{"compound": "dimerized Si(100) slab (2×1 reconstruction, one terminal H per dimer atom)", "system": "band of the bend of CH bonded to two C and Hf (the 5th highest in wavenumber of 6 such; 2 modes per cell) at the reacting site after the step Si-H* + HfCp(NMe2)3 → Si-Hf(C5H5)(NMe2)2* + HNMe2, 1.2 nm² supercell", "method": "rev-vdW-DF2", "remark": "the product may have lower forms", "intensity-weighted mean harmonic frequency [cm-1]": 876}
{"compound": "α-cristobalite SiO2(101) with a single-silanol density of 4.9 nm⁻²", "system": "band of the O-H stretch of weakly hydrogen-bonded OH bonded to Hf and Si (one mode per cell) at the reacting site after the step O-HfCl3* + H2S → O-HfCl2(SH)* + HCl (earlier: HfCl4 binds at O-H and loses Cl as HCl), 1.6 nm² supercell", "method": "rev-vdW-DF2", "remark": "such values missed their lab check in r2SCAN+rVV10; the product may have lower forms", "wave number (harmonic) [cm-1]": 3453}